First-principles data

A neutral H vacancy (site 2 of 2) in K3H2GeNO3 (space group P-1) (40-atom cell, from the pure elements) was studied in PET-OMat-S (machine-learned potential), where its defect formation energy equals 2.3 eV. NiPd<sub>2</sub>Sc<sub>4</sub>Zn (space group R-3m) was studied in r2SCAN, where its cell length a equals 4.629 angstrom and its lattice parameter c equals 22.63 angstrom. Within PBEsol, the (11-20) surface of Co2NiCu3 (space group P3m1) (4.9 Å film) is found to have a mean distance to the closest neighbouring atom of 2.369 angstrom, a slab thickness between the outermost nuclei of 3.645 angstrom and a shortest nearest-neighbor distance of 2.295 angstrom. Within GW (G0W0 from PBEsol), the (010) GaIn<sub>2</sub>P<sub>2</sub>Sb surface (space group Cm) (slab thickness = 6.3 Å) is found to have a calculated lowest direct bandgap of 1.671 eV. Within HISS, IrCuIn4 (space group Fmmm) is found to have a D(E) averaged from about 0.4 eV below to about 0.4 eV above E<sub>F</sub> of 0.387 states/eV per atom. Va<sub>Zr</sub><sup>0</sup> in BTeZr<sub>2</sub> (space group P6<sub>3</sub>/mmc) (pure-element reservoirs, 32-atom supercell) was studied in r2SCAN, where its defect formation energy equals 5.3 eV. Within r2SCAN, a slab cut parallel to the (11-20) plane of As<sub>2</sub>CuY<sub>2</sub> (thickness t ≈ 8 Å (ordered-cell indices), Ag substitution at the outermost Cu sites) is found to have a D(E) averaged from about 0.2 eV below to about 0.2 eV above E<sub>F</sub> of 0.360 states/eV per atom. WZn<sub>6</sub> (space group Fm-3m) was studied in r2SCAN (remark: doubtful), where its D(E) averaged from about 0.4 eV below to about 0.4 eV above E<sub>F</sub> equals 0.480 states/eV per atom. A slab cut parallel to the (0001) plane of AgIn<sub>2</sub>Ni<sub>2</sub> (thickness t ≈ 10 Å (ordered-cell indices), Bi substitution at the outermost In sites) was studied in PBEsol, where its D(E) averaged from about 0.2 eV below to about 0.2 eV above E<sub>F</sub> equals 0.536 states/eV per atom. Within HSE06, CoSiV (space group R-3m) is found to have an electron effective mass m* of 3.08 m₀. Within optPBE-vdW, the (010) surface of KAuSe (space group Cmcm) (12.2 Å film) is found to have a calculated lowest direct bandgap of 1.773 eV. The (11-20) surface of Hf4ZnAlN2 (space group P-6m2) (6.4 Å film) was studied in PBEsol, where its work function Φ equals 3.3 eV. Within GW (G0W0 from r2SCAN), Ba2MgF6 (space group P-3m1) is found to have a calculated largest eigenvalue gap in the neighborhood of the Fermi level of 11.06 eV and a calculated HOMO-LUMO gap of 11.06 eV. CaSnSr (space group F-43m) was studied in PBEsol, where its calculated E<sub>gap</sub> equals 0.5 eV. Mg<sub>Ti</sub> (site 1 of 2) in AlC<sub>2</sub>CrTi<sub>4</sub> (space group P-6m2) (25% Mg substitution) was studied in LDA+SOC, where its D(E) averaged from about 0.4 eV below to about 0.4 eV above E<sub>F</sub> equals 0.707 states/eV per atom, its total spin magnetic moment of the cell equals 2.462 Bohr magnetons, its highest spin moment of any atom equals 2.657 Bohr magnetons and its largest absolute orbital contribution to an atom's magnetic moment equals 0.026 Bohr magnetons. The (11-20) surface of MgCdSTe (space group R3m) (4.3 Å film) was studied in AM05, where its valence band maximum below the vacuum level equals 5.8 eV.